Calculated properties

La2YMgCo (P4/mmm, tetragonal); r2SCAN; interband ε2 (0.5 eV) 74; interband ε2 (0.75 eV) 66; interband ε2 (1 eV) 35; interband ε2 (1.25 eV) 23; interband ε2 (1.5 eV) 19; interband ε2 (2 eV) 14
HfGe (Pnma, orthorhombic); r2SCAN; interband ε2 (0.5 eV) 76; interband ε2 (0.75 eV) 56; interband ε2 (1 eV) 36; interband ε2 (1.25 eV) 31; interband ε2 (1.5 eV) 26; interband ε2 (2 eV) 19
Zr2MoB2 (P4/mbm); r2SCAN; interband ε2 (3 eV) 19; interband ε2 (5 eV) 11
Sc4Zn3Si (R-3m, rhombohedral); r2SCAN; energy of formation -0.48 eV per atom
CrAt3 (R-3, rhombohedral); r2SCAN+rVV10; sizes of spin moments (with spin-orbit coupling, Cr) 3.35 μB; net spin moment (with spin-orbit coupling) 3.17 μB per formula unit
Tl2PtS2 (Pbam, orthorhombic); HSE06; calculated least direct gap 1.32 eV; calculated band gap with spin-orbit coupling 0.33 eV; calculated least direct gap with spin-orbit coupling 1.12 eV
Pt2AuIn4 (R-3m); r2SCAN; energy of formation -0.50 eV per atom
Ba2PdAu3 (Pmm2, orthorhombic); r2SCAN; resistivity times mean free path along worst axis 45.5 ×10⁻¹⁶ Ω m²
sulvanite-type Cu3TaS4 (P-43m); r2SCAN; distance to the next valence band 0.00 eV
C11H14O8 (P21); r2SCAN+rVV10; electron density of states mass 6.2 m_e; effective density of conduction states at 300 K 3.9e+20 per cm³; distance to the next conduction band 0.00 eV; hole mass 7.6 m_e; hole density of states mass 8.9 m_e; effective density of valence states at 300 K 6.7e+20 per cm³
Ni14PdPt (Amm2); r2SCAN; electrons per atom (filled shells, Ni 3d) 8.8; band centre from the Fermi level (filled shells, Ni 3d) -2.27 eV; electrons per atom (filled shells, Pd 4d) 9.3; band centre from the Fermi level (filled shells, Pd 4d) -3.88 eV; electrons per atom (filled shells, Pt 5d) 9.0; band centre from the Fermi level (filled shells, Pt 5d) -4.18 eV
C14H6K2O18Tb2 (P-1, triclinic); r2SCAN+rVV10; energy of formation -1.41 eV per atom
RbNaNiAs2 (Cmcm); r2SCAN shifted to the HSE06 gap; calculated onset above band gap 0.60 eV; onset of direct absorption at 10 per μm 2.17 eV; direct absorption at 589 nm 4.7 per μm; efficiency of an ideal solar cell 0.5 μm thick by direct absorption 16.9 %
C16H26Cu2N4O12 (P-1); HSE06; sizes of the largest moments within atomic spheres (Cu) 0.76 μB
CaMgIn6 (P-6m2, hexagonal); r2SCAN; absorption of a small sphere in water (400 to 700 nm) 6.4 μm²/μm³; absorption of a small sphere in water (700 to 1350 nm) 1.3 μm²/μm³
BiAlCrO6 (P42nm, tetragonal); HSE06; calculated least direct gap 2.31 eV; calculated band gap with spin-orbit coupling 2.12 eV
CaAu2In4 (Cmmm, orthorhombic); r2SCAN; reflectance (450 nm) 79 %; reflectance (550 nm) 77 %; reflectance (633 nm) 78 %; reflectance (650 nm) 78 %
Fe6CN (R-3, rhombohedral); r2SCAN; permittivity at 633 nm (ε1) 2.1; permittivity at 633 nm (ε2) 24
CuAl (P21/m, monoclinic); r2SCAN; resistivity times mean free path along worst axis 15.3 ×10⁻¹⁶ Ω m²
CaAgPaS4 (Imma, orthorhombic); r2SCAN+rVV10; mean Bader basin volume (Ag) 23.6 Å³; mean Bader basin volume (Ca) 13.1 Å³; mean Bader basin volume (Pa) 18.9 Å³; mean Bader basin volume (S) 30.3 Å³
C13H15FN2O2 (C2/c, monoclinic); r2SCAN+rVV10 shifted to the HSE06 gap; refractive index at long wavelengths 1.87; electronic permittivity 3.51; refractive index at 589 nm 2.00; birefringence at long wavelengths 0.582; birefringence at 589 nm 0.707; Abbe number 6.2
C16H16Ag2F6N2O6S4 (P-1, triclinic); r2SCAN+rVV10; elastic constant (C24) 1.1 GPa; elastic constant (C25) 1.7 GPa; elastic constant (C26) -1.0 GPa; elastic constant (C34) 1.1 GPa; elastic constant (C35) -8.6 GPa; elastic constant (C36) -0.4 GPa
BaYCuO3 (Cmcm, orthorhombic); r2SCAN (remark: elastically unstable); density 5.49 g/cm³
PrPmV2O8 (I-4m2, tetragonal); r2SCAN; nearest neighbours (V–O) 1.71 Å; nearest neighbours (Pm–O) 2.41 Å; nearest neighbours (Pr–O) 2.43 Å
In2ZrBr4Cl2 (C2/m, monoclinic); r2SCAN; r2SCAN gap without the coupling 2.29 eV
CaPd6Ga4 (P-6m2, hexagonal); r2SCAN; nearest neighbours (Pd–Ga) 2.52 Å; nearest neighbours (Ca–Pd) 3.18 Å
Fe3AlGe (R-3m, rhombohedral); r2SCAN; electrons per atom (filled shells, Ge 4p) 2.9; band centre from the Fermi level (filled shells, Ge 4p) -3.72 eV
Cs5BaI6 (C2/m, monoclinic); r2SCAN+rVV10; volume 53.3 Å³ per atom
CrFeAl2 (Fm-3m, cubic); r2SCAN; interband ε2 (3 eV) 11; interband ε2 (5 eV) 7.1
Pt7Ge (Fm-3m, cubic); r2SCAN; bulk modulus 250 GPa
La5MgZn4 (P4/mmm); r2SCAN; colour CIELAB (L*) 83; colour CIELAB (a*) -2; colour CIELAB (b*) 0.00; colour CIELAB (C*) 2
Ba2Pd3Sn4Ge (P-4m2); r2SCAN; nearest neighbours (Pd–Sn) 2.70 Å; nearest neighbours (Sn–Ge) 2.79 Å; nearest neighbours (Ba–Sn) 3.60 Å